crystal & symmetry & theory & remark & magnetization M [μB/atom] \\
\hline
Ca2MgTl & Fm-3m & DFT-r2SCAN & - & 0.00 \\
cubic Be₂₂Hf₆B & Fm-3m, no. 225 & DFT-r2SCAN & - & 0.00 \\
LiScPd2 & Fm-3m & DFT-r2SCAN & - & 0.00 \\
K2PdS2 & Immm & DFT-HSE06 & - & 0.00 \\
rhombohedral AgBrCl₆ & R-3, no. 148 & r2SCAN+rVV10 & - & 0.00 \\
orthorhombic BeNaF₃ & P2₁2₁2₁, no. 19 & r2SCAN+rVV10 & - & 0.00 \\
tetragonal Yb₄As₂O & I4/mmm, no. 139 & DFT-r2SCAN & - & 0.00 \\
tetragonal Al₅Ni₂Zr & I4/mmm, no. 139 & DFT-r2SCAN & - & 0.00 \\
monoclinic SbSeCl & P2₁/m, no. 11 & r2SCAN+D4 & - & 0.00 \\
trigonal PbAu₃AcRa & P3m1, no. 156 & DFT-PBEsol & - & 0.00 \\
Er2NiSn6 & Cmmm & DFT-r2SCAN & 4f moments left out & 0.00 \\
NaMnSb & P4/nmm & r2SCAN+rVV10 & - & 0.00 \\
hexagonal Ga₃In₆Ir₂Ba & P6/mmm, no. 191 & DFT-r2SCAN & - & 0.00 \\
orthorhombic Cu₂CsCl₃ & Cmcm, no. 63 & r2SCAN+rVV10 & - & 0.00 \\
rhombohedral ordered PbBr₀.₅Cl₁.₅ & R3m, no. 160 & r2SCAN+rVV10 & - & 0.00 \\
Rb3NaGe4 & Cc & DFT-r2SCAN & - & 0.00 \\